{"formula": "cubic gallium arsenide", "case": "Ru(Ga) center, total magnetic moment 1 μB for q = 0 and 2 μB for q = -1", "xc": "DFT-HSE06", "remark": "the spin is unsure; such energies were too low in their lab check", "vertical emission energy for radiative capture of an electron by the defect in charge state 0 [eV]": 0.12, "vertical excitation energy from the defect level to the CBM, initial charge state -1 [eV]": 0.46, "vertical photoluminescence energy for hole capture at charge -1 [eV]": 0.89, "E_abs for hole photoemission to the valence band from q = 0 (vertical) [eV]": 1.23}
{"formula": "NH adlayer on the N/Ti-terminated TiN(100) surface", "case": "in-plane cell area 1.07 nm²", "xc": "optB88-vdW//rev-vdW-DF2", "remark": "not checked against measurements; the surface itself rearranges; may be far too high, as forms that rebuild the surface were set aside", "adlayer formation energy per adsorbate at 7.5/nm², with gaseous NH₃ and H₂ as reference states [eV]": 0.78}
{"formula": "single Al adatom on a free-standing pristine InSe monolayer", "xc": "RPBE on r2SCAN+rVV10 geometries", "remark": "the same calculation in r2SCAN+rVV10 missed its lab check; may not be converged", "binding energy at the most stable site, relative to the free atom (positive = bound) [eV]": 0.90, "transition-state energy for penetration relative to the free atom [eV]": 0.05}
{"formula": "Si₀.₅Ge₀.₅(100)(2×1) with two H per dimer (one on each atom)", "case": "etch step (*Ge)(*GeH)(*Si)SiH + H2O(g) → (*Ge)(*GeH)SiH(OH) + *SiH (H2O breaking the Si-Si back bond), reacting Si initially bonded to H (1.49 Å), Si (2.36 Å), Ge (2.40 Å) and Ge (2.45 Å), breaking the 2.36 Å bond, cell area 1.22 nm²", "xc": "r2SCAN+rVV10", "remark": "one random arrangement of the alloy", "ZPE correction to Ea (adsorbed state → TS) [eV]": -0.05, "ZPE(TS) − ZPE(separated reactants) [eV]": 0.00, "ZPE(adsorbed reactant state) − ZPE(separated reactants) [eV]": 0.05, "ΔE_ZPE for forming the product from the separated reactants [eV]": 0.01}
{"formula": "gas-phase reaction TiCl3(OSiMe3) → TiCl3 + OSiMe3", "xc": "a collision-limit estimate on PBE0-D3(BJ)", "remark": "not checked against measurements", "maximum possible log10 k∞ at 200 °C, k∞ in s⁻¹": -31.4, "maximum possible log10 k∞ at 300 °C, k∞ in s⁻¹": -22.7, "maximum possible log10 k∞ at 400 °C, k∞ in s⁻¹": -16.6}
{"formula": "ruthenium at the coincidence-lattice interface of rhodium (111) with the oxygen-terminated (0001) face of α-quartz SiO₂", "case": "areal solute density 1/0.81 nm⁻², commensurate 13:4 surface cells, θ = 13.9°, ε(SiO₂) = -1.5%, -1.5%", "xc": "RPBE", "remark": "not checked against measurements; an idealized interface, with no sites tried inside the SiO2", "lowest segregation energy, referenced to a substitutional site in bulk Rh (negative values favour segregation) [eV]": -0.27}
{"formula": "gaseous NMe⁺", "case": "doublet, rearranged, cation of: methylnitrogen", "xc": "ωB97X-D3(BJ)", "charge on the N atom from Hirshfeld population analysis (HPA) [e]": 0.13, "Hirshfeld spin population ρ_spin(N)": 0.77}
{"formula": "F on O's site in amorphous In-Zn oxide (In:Zn = 1:5)", "case": "charge +1, as a fluoride ion, with F bonded to Zn at 2.03 Å, Zn at 2.07 Å, Zn at 2.17 Å, Zn at 2.38 Å", "xc": "DFT-r2SCAN", "remark": "a learned potential made the glass", "wavenumber of the highest harmonic normal mode of the defect in a frozen host [cm^-1]": 327, "Bader effective charge of that F [e]": -0.80}
{"formula": "H–Si(100)(2×1) with one Si–H bond per dimer atom", "case": "Cl atom (in C3H7Cl2Si; bonded to Si; one of 2 alike) of the adsorbed product of the step Si-H* + Si(nPr)Cl3 → Si-Si(nPr)Cl2* + HCl, adsorption density 0.85 nm⁻²", "xc": "HSE06 ΔSCF on r2SCAN+rVV10 geometries", "remark": "not checked against measurements; the product may have lower forms", "core-level Cl 2p3/2 binding-energy shift (relative to Cl bonded to Si in gaseous Si(nPr)Cl3) [eV]": -1.95}
{"formula": "gas-phase ion-pair formation e⁻ + PhNMe2 → C7H8N⁺ (SMILES C[N]c1ccccc1) + CH3⁻ + e⁻", "case": "parent molecule: N,N-dimethylaniline", "xc": "PBE0-D3(BJ)//ωB97X-D3(BJ)", "remark": "not checked against measurements", "thermochemical threshold at 0 K [eV]": 10.64}
{"formula": "adsorbed CHCO on Mo(110)", "xc": "RPBE//rev-vdW-DF2", "remark": "the same calculation in rev-vdW-DF2 missed its lab check", "energy of formation from CH₄(g), H₂O(g) and H₂(g) [eV]": 2.09}
{"formula": "aqueous cleavage of the B-N bond of B(NH2)(OH)-NHB(NH2)2 (a cluster model of boron nitride) by F⁻", "case": "microsolvated by 3 extra waters, 1 mol/L etchant, associative route, not the most favorable path found", "xc": "LC-ωPBE-D3(BJ)/SMD//B3LYP-D4", "remark": "this method missed its lab check", "free energy of activation ΔG_act (25 °C, max. rise from reactants or any prior minimum) [kJ/mol]": 106.5}